Simulation summary

| Formula | Space group | Case | Method | Remark | Result |
|---|---|---|---|---|---|
| amorphous InGaZnO4 | - | Ga atom (neighbours O at 1.79, 1.80 and 1.90 Å; H at 1.62 Å; nearest metal Zn at 3.00 Å; 1.62 Å from the defect) at an O vacancy holding two H (charge 0; as two H on metals; the missing O was bonded to 2 Ga and 1 Zn; nearest metals Ga at 1.7 Å, Ga at 1.9 Å, Zn at 2.0 Å, Zn at 3.8 Å and In at 3.9 Å) | HSE06 on r2SCAN geometries | such values missed their lab check; a learned potential made the glass; the sign means little, as η is near 1 | C_Q(⁷¹Ga) 17.7 MHz; asymmetry parameter η of the electric field gradient tensor 0.99 |
| beta-Si3N4 | - | substitutional C on the Si site adjacent to a vacant N site (C_Si–Vac_N), charge-state-specific ground-state geometry | DD-r2SCAN | not checked against measurements | relaxation volume of the defect with charge 0 -9.9 Å³ |
| wurtzite-structure GaN with 16.7% of its cation sites occupied by Nd | - | stress-free, single Ga40Nd8N48 special quasirandom structure, lowest-barrier path found without constraints for polarization reversal in 48 formula units | HSE06 on r2SCAN+rVV10 geometries | 4f levels left out | theoretical energy gap (at the transition state) 2.6 eV |
| Mg3Ni2Ga | Fd-3m | relaxed using the r2SCAN functional | r2SCAN + spin-orbit coupling + Boltzmann transport with a constant relaxation time | the same calculation in r2SCAN missed its lab check on Hall coefficients for a constant mean free path | weak-field ordinary Hall coefficient at 295 K -0.131 ×10⁻¹⁰ m³/C |
| Pt(111) with 0.9 Br/nm² on the terrace | - | etch step *Pt + *Br → PtBr(g) (the Pt is an adatom, and takes Br from the terrace), in-plane supercell area: 1.07 nm2 | r2SCAN+rVV10 | another form of the site takes a further ligand with no barrier; its electronic state is in doubt; the open-shell product is less sure | ΔZPE for the step to the separated products -0.03 eV |
| gas-phase reaction IrCp(chd) → Ir(chd) + Cp | - | chd: 1,3-cyclohexadiene | a collision-limit estimate on PBE0-D3(BJ) | not checked against measurements | log10 of the upper limit to the high-pressure-limit rate constant (s⁻¹) at 200 °C -36.4; log10 of the upper limit to the high-pressure-limit rate constant (s⁻¹) at 300 °C -26.3; log10 of the upper limit to the high-pressure-limit rate constant (s⁻¹) at 400 °C -19.3 |
| Ta(NH)F3(a) + H(a) → Ta(NH)F2(a) + HF(a) on an ε-TaN(10-11) slab terminated by N atoms | - | - | RPBE//rev-vdW-DF2 | only an estimate, as no saddle converged; a reactant or product has no intact minimum | ETS − EIS, with the reactants adsorbed separately as the initial state 2.99 eV |
| amorphous SiO2 with 4.1 OH per nm² | - | band of the bend of OH bonded to Si (mixed with the Si-O stretch of OH bonded to Si; motion of the slab's own bonds; the 4th highest in wavenumber of 4 such; 3 modes per cell), 1.5 nm² cell | r2SCAN+rVV10 | such values missed their lab check in r2SCAN+rVV10; one small patch, and a learned potential made the glass; less sure, as it couples to atoms that were held | harmonic vibrational frequency of the band's lowest mode 838 cm⁻¹; ν̃_harm of the band's highest-wavenumber component 894 cm⁻¹; ω_harm for an E-field along the surface normal 871 cm⁻¹; harmonic IR band position for light polarized parallel to the surface 854 cm⁻¹ |